With PBEsol, we obtain for In2AlGaO6 (R3) an energy of mixing from InAlO3 and InGaO3 in the R3 structure of 12.65 meV/atom.